C$_{21}$H$_{21}$ClSn (R3, #146) / r2SCAN+rVV10 / in-plane (ab) hole effective mass 3.8 m_0 / effective hole mass along the crystallographic c axis 20 m_0
Zn$_4$MnTe$_5$ (I$\bar{4}$, #82) / r2SCAN+rVV10 / magnetization M 0.0 Bohr magnetons per atom
Nd$_6$Pd$_{13}$Zn$_4$ (Im$\bar{3}$m, #229) / DFT (r2SCAN) (remark: metallic, and in good metals electrons carry most of the heat) / bulk-to-shear modulus ratio 2.58 / speed of sound (longitudinal) 4.28 km/s / transverse sound velocity 2.16 km/s / mean sound velocity v$_m$ 2.43 km/s / Θ$_D$ 269 K / glass limit of κ$_{lat}$ 0.67 W/m·K
Zr$_2$Se (P6$_3$/mmc, #194) / DFT (r2SCAN) / bulk modulus 112 GPa
RbCdRuBr$_6$ (C2, #5) / r2SCAN+rVV10 / mean Rb Bader volume 28.8 Å^3 / mean Cd Bader volume 17.5 Å^3 / mean Ru Bader volume 14.8 Å^3 / mean Br Bader volume 36.6 Å^3
RhPt$_3$In$_2$ (Pmc2$_1$, #26) / DFT (r2SCAN) / mean Rh Bader volume 16.3 Å^3 / mean Pt Bader volume 18.3 Å^3 / mean In Bader volume 13.7 Å^3
Na2ScNpTe4 (P2/m), 237Np Mössbauer spectrum / r2SCAN+rVV10 / Np Mössbauer isomer shift with respect to NpAl$_2$ 23 mm/s
Y3MgC3 (Pmma) / r2SCAN+rVV10 / second-order elastic constant C$_{11}$ 126 GPa / second-order elastic constant C$_{12}$ 33.4 GPa / second-order elastic constant C$_{13}$ 41.0 GPa / second-order elastic constant C$_{22}$ 167 GPa / second-order elastic constant C$_{23}$ 34.6 GPa / second-order elastic constant C$_{33}$ 140 GPa
Lu$_5$Sn$_3$ (P6$_3$/mcm, #193) / DFT (r2SCAN) / principal component of the electric field gradient at the tin site 10.5 ×10²¹ V/m² / electric field gradient asymmetry η at the tin nucleus 0.02
Pd5Au2Zn2 (C2/m) / DFT (r2SCAN) / interband ε$_2$ averaged over 800–2500 nm 39
SrAg$_2$ (P6/mmm, #191) / DFT (r2SCAN) / L* (CIELAB colour) 85 / color coordinate a* -3 / b* 3 / chroma C* 4
Cs2CeAg2Se4 (C2/m) / r2SCAN+rVV10 / per-atom electron population of the occupied Cs(5p) states 6.0 / centre of gravity of the occupied Cs 5p states with respect to the top of the valence band -8.62 eV / per-atom electron population of the occupied Ag(4d) states 9.8 / centre of gravity of the occupied Ag 4d states with respect to the top of the valence band -3.70 eV / per-atom electron population of the occupied Ce(5d) states 2.1 / per-atom electron population of the occupied Ce(4f) states 1.1